crystal  symmetry  case  method  remark  result
TiCu$_{6}$Al  Pmm2, No. 25  -  PBEsol+SOC  -  density of electronic states g(E) within roughly 0.2 eV on either side of the Fermi level 0.470 states/eV per atom
V$_{3}$CP  Cmcm, No. 63  +0.5% biaxial strain in the (001) plane  r2SCAN  -  density of electronic states g(E) within roughly 0.2 eV on either side of the Fermi level 0.692 states/eV per atom; energy relative to the unstrained structure 0.616 meV atom⁻¹; mean in-plane stress σ$_{∥}$ (positive = tensile) 1.712 GPa
NaMnAs  P4/nmm, No. 129  at 4.5 GPa  PBEsol  -  density of electronic states g(E) within roughly 0.2 eV on either side of the Fermi level 0.507 states/eV per atom; spin polarisation in the vicinity of the Fermi level 13.33 %; modulus of rigidity (Hill average) 35.38 GPa; E$_{VRH}$ 92.17 GPa; elastic stiffness constant C$_{11}$ 118.5 GPa; elastic stiffness constant C$_{12}$ 84.01 GPa
ordered Sn$_{0.5}$Ge$_{0.125}$Si$_{0.375}$  P3m1, No. 156  at 1 GPa  r2SCAN  -  density of electronic states g(E) within roughly 0.2 eV on either side of the Fermi level 0.224 states/eV per atom
Ti$_{2}$Co$_{3}$NiSiGe$_{3}$  P1, No. 1  -2% uniaxial strain along [100]  HSE06  -  density of electronic states g(E) within roughly 0.2 eV on either side of the Fermi level 0.394 states/eV per atom; energy relative to the unstrained structure 4.565 meV atom⁻¹; applied uniaxial stress (σ > 0 for tension) -5.765 GPa
Ta$_{2}$Cr  I4/mmm, No. 139  -  LDA  -  density of electronic states g(E) within roughly 0.2 eV on either side of the Fermi level 1.085 states/eV per atom; average band velocity magnitude at E$_{F}$ 4.106 10⁵ m/s; modulus of rigidity (Hill average) 57.81 GPa; E$_{VRH}$ 160.8 GPa; elastic stiffness constant C$_{11}$ 390.2 GPa; elastic stiffness constant C$_{12}$ 164.4 GPa
GaB$_{2}$NSb$_{2}$  P3m1, No. 156  -  r²SCAN+SOC  -  density of electronic states g(E) within roughly 0.2 eV on either side of the Fermi level 0.071 states/eV per atom
Ir$_{4}$CuPd$_{3}$  Fmm2, No. 42  -  PBEsol  -  density of electronic states g(E) within roughly 0.2 eV on either side of the Fermi level 1.193 states/eV per atom
Sr$_{2}$Pd$_{3}$ZnGe$_{4}$  P$\bar{4}$m2, No. 115  +1% uniaxial strain along [001], other dimensions held  HSE06  -  density of electronic states g(E) within roughly 0.2 eV on either side of the Fermi level 0.372 states/eV per atom; energy relative to the unstrained structure 0.809 meV atom⁻¹; applied uniaxial stress (σ > 0 for tension) 1.158 GPa
Ru$_{2}$CoNiSi$_{4}$  Cmmm, No. 65  +0.5% biaxial strain in the (010) plane  PBEsol  doubtful: the average over energy may be far from the value at the Fermi level itself, and can even change the other way  density of electronic states g(E) within roughly 0.2 eV on either side of the Fermi level 0.648 states/eV per atom
MgIrRuNiC  Pmmm, No. 47  -  LDA  -  density of electronic states g(E) within roughly 0.2 eV on either side of the Fermi level 0.827 states/eV per atom; modulus of rigidity (Hill average) 116.5 GPa; E$_{VRH}$ 301.4 GPa; polycrystalline Poisson's ratio ν (Hill average) 0.293; longitudinal sound speed in the polycrystalline material 6.119 km/s; polycrystalline shear wave velocity 3.309 km/s
Pd$_{4}$Ag  R$\bar{3}$m, No. 166  +2% uniaxial strain along [11-20]  r2SCAN  doubtful: the average over energy may be far from the value at the Fermi level itself, and can even change the other way  density of electronic states g(E) within roughly 0.2 eV on either side of the Fermi level 1.574 states/eV per atom